{"compound": "a-Al0.38Y0.32Si0.3O1.35N0.2", "method": "r2SCAN+rVV10", "remark": "a learned potential made the glass; this method failed its lab check; its conductivities tend to be low", "κAF(100 K) [W/mK]": 0.440, "κAF(150 K) [W/mK]": 0.626, "κAF(200 K) [W/mK]": 0.757, "κAF(250 K) [W/mK]": 0.851, "κAF(400 K) [W/mK]": 1.01, "κAF(500 K) [W/mK]": 1.06}